DFT results

## (001)-oriented Mg₅In₆Ga surface (Immm), film 20.2 angstroms in thickness
PBEsol results
calculated bandgap energy: 0.00 eV

## Ni₃AuSn₂Bi (P1)
GAM results
calculated bandgap energy: 0.00 eV

## RhPt2Bi4, (001) film, about 12 Å thick (on the ordered crystal's own axes)
HSE06 results
calculated bandgap energy: 0.00 eV

## NpOI (P4/nmm)
rVV10+SOC results
remark: doubtful
calculated bandgap energy: 0.00 eV